Crystal, Functional, Remark, Result
MoNCl₃ in bilayer form, r²SCAN+rVV10, this method failed a lab check: normal stiffness, normal stiffness Kn 34.6 GPa/nm
LaTe₂S in bilayer form, r²SCAN+rVV10, -, normal stiffness Kn 57.2 GPa/nm; in-plane interlayer spring constant per unit area (k∥) 15.7 GPa/nm; interlayer distance between facing atomic planes 3.72 Å
LuCl(OH)₂ in bilayer form, r²SCAN+rVV10, this method failed a lab check: normal stiffness, normal stiffness Kn 166 GPa/nm
NbSe₃ in bilayer form, r²SCAN+rVV10, -, normal stiffness Kn 76.3 GPa/nm; in-plane interlayer spring constant per unit area (k∥) 17.2 GPa/nm; interlayer distance between facing atomic planes 3.14 Å
ThTe₂ in bilayer form, r²SCAN+rVV10, -, normal stiffness Kn 38.4 GPa/nm; in-plane interlayer spring constant per unit area (k∥) 8.88 GPa/nm; interlayer distance between facing atomic planes 3.33 Å
bilayer Mg2Ga2S5, r²SCAN+rVV10, -, normal stiffness Kn 43.5 GPa/nm; in-plane interlayer spring constant per unit area (k∥) 12.7 GPa/nm; interlayer distance between facing atomic planes 3.18 Å
CsHg₅Cl₁₁ in bilayer form, r²SCAN+rVV10, this method failed a lab check: normal stiffness, normal stiffness Kn 43.7 GPa/nm
bilayer TiNI, r²SCAN+rVV10, this method failed a lab check: normal stiffness, normal stiffness Kn 42.6 GPa/nm
NbNi₂Te₂ in bilayer form, r²SCAN+rVV10, -, normal stiffness Kn 53.8 GPa/nm; in-plane interlayer spring constant per unit area (k∥) 17.5 GPa/nm; interlayer distance between facing atomic planes 3.21 Å
Ta₂AgF₁₂ in bilayer form, r²SCAN+rVV10, this method failed a lab check: normal stiffness, normal stiffness Kn 49.7 GPa/nm
Sb₂SeS₂ in bilayer form, r²SCAN+rVV10, -, normal stiffness Kn 40.7 GPa/nm; in-plane interlayer spring constant per unit area (k∥) 14.5 GPa/nm; interlayer distance between facing atomic planes 2.79 Å
2L-WS₂ (SG 160), r²SCAN+rVV10, -, normal stiffness Kn 67.6 GPa/nm; in-plane interlayer spring constant per unit area (k∥) 23.0 GPa/nm; interlayer distance between facing atomic planes 3.13 Å
BiOI in bilayer form, r²SCAN+rVV10, this method failed a lab check: normal stiffness, normal stiffness Kn 35.3 GPa/nm
bilayer SrThBr6, r²SCAN+rVV10, this method failed a lab check: normal stiffness, normal stiffness Kn 108 GPa/nm
GaSe in bilayer form, r²SCAN+rVV10, -, normal stiffness Kn 40.5 GPa/nm; in-plane interlayer spring constant per unit area (k∥) 11.8 GPa/nm; interlayer distance between facing atomic planes 3.30 Å
YPS₄ in bilayer form, r²SCAN+rVV10, -, normal stiffness Kn 36.2 GPa/nm; in-plane interlayer spring constant per unit area (k∥) 14.4 GPa/nm; interlayer distance between facing atomic planes 1.67 Å
bilayer Cd(OH)2, r²SCAN+rVV10, this method failed a lab check: normal stiffness, normal stiffness Kn 135 GPa/nm
CoCl₂ in bilayer form, r²SCAN+rVV10, this method failed a lab check: normal stiffness, normal stiffness Kn 49.7 GPa/nm
B₂S₂O₉ in bilayer form, r²SCAN+rVV10, this method failed a lab check: normal stiffness, normal stiffness Kn 42.7 GPa/nm
bilayer Ta2Pd3Te5, r²SCAN+rVV10, -, normal stiffness Kn 55.1 GPa/nm; in-plane interlayer spring constant per unit area (k∥) 18.3 GPa/nm; interlayer distance between facing atomic planes 2.92 Å
NbCoTe₂ in bilayer form, r²SCAN+rVV10, -, normal stiffness Kn 54.6 GPa/nm; in-plane interlayer spring constant per unit area (k∥) 13.3 GPa/nm; interlayer distance between facing atomic planes 2.74 Å